HSE06 gives a neutral Se vacancy in Cd4SSeTe2 (space group P-4m2) (32-atom cell) a computed largest energy gap near the Fermi level of 1.580 eV and a computed occupied-unoccupied gap of 1.580 eV.
sX-LDA gives a neutral Te-on-Zn antisite (site 5 of 8) in Zn8S5Se2Te (space group P3m1) (48-atom cell) a computed largest energy gap near the Fermi level of 0.238 eV, a computed occupied-unoccupied gap of 0.238 eV, a net spin magnetic moment per cell of 0.000 μB and a highest spin magnetic moment among all atomic sites of 0.000 μB.